Computed values

aluminum arsenide, Be on the Al site complexed with interstitial H, q = 0, C3v by PBEsol at r2SCAN's lattice -> length of the H–As bond at the defect center in a supercell of 64 lattice sites with single-k-point sampling 1.559 Å, length of the Be–H bond at the defect center in a supercell of 64 lattice sites with single-k-point sampling 1.726 Å